Computed values

Ca2In6Cd (P-3m1)
functional: PBEsol
remark: without LO-TO splitting
highest optical phonon frequency at Γ: 169 cm⁻¹

TlCdSbBr<sub>6</sub> (P312)
functional: PBEsol
min. optical phonon freq. at Γ (imag. as negative): 19.05 cm⁻¹
average electronic part of the relative permittivity: 4.764
directionally averaged long-wavelength refractive index: 2.183

HfMnAuRh intermetallic (F-43m), fixed HfMnIrRh cell
functional: PBEsol
calculated electronic band gap: 0.00 eV

SrSi4O9 (C2)
functional: HISS
remark: without LO-TO splitting
highest optical phonon frequency at Γ: 1075 cm⁻¹

indium aluminum arsenide InAlAs<sub>2</sub> (P3m1)
functional: SCAN0
calculated smallest valence-to-conduction band gap at the same k-point: 2.142 eV

Mn<sub>3</sub>Fe<sub>2</sub>Pt intermetallic (P3m1)
functional: PBEsol
remark: not the ground state; doubtful
compression modulus: 224 GPa

Rh<sub>4</sub>NiAl<sub>5</sub> intermetallic (P4/mmm)
functional: vdW-DF-C09
N(E) within ~0.2 eV of E<sub>F</sub>: 0.372 states/eV per atom

HfS2O6 (P-3m1)
functional: DD-RSH-CAM
strong optical absorption onset E<sub>onset</sub> at 10 μm⁻¹: 7.979 eV
reflectance at 589 nm: 6.701 %
index of refraction at 589 nm: 1.699
extinction coefficient k at 589 nm: 0.000
index of refraction at 193 nm: 1.933
extinction coefficient k at 193 nm: 0.000

Sc<sub>2</sub>PAlO<sub>6</sub> (R3)
functional: SevenNet-l3i5 (machine-learned potential)
single-crystal elastic constant C44: 21.79 GPa
Hill-averaged Poisson ratio: 0.371
longitudinal sound velocity v<sub>l</sub> (polycrystalline): 6.678 km s⁻¹
polycrystalline shear wave velocity: 3.025 km s⁻¹
Debye temperature from elastic constants: 448.3 K

scandium silver selenide ScAgSe<sub>2</sub> (C2/m)
functional: sX-LDA
calculated electronic band gap: 1.94 eV

AuNCO (Pm)
functional: rev-vdW-DF2
ρ: 6.837 g cm⁻³
avg. NN distance r<sub>NN</sub>: 1.421 Å
cell length a: 3.506 Å
cell parameter along the b axis: 6.172 Å
unit-cell edge length c: 5.365 Å
lattice angle β of the conventional cell: 90.17 °

Pb2SnSTe2 (I4/mmm), at 4.5 GPa
functional: HSE06
ΔV/V: -8.031 %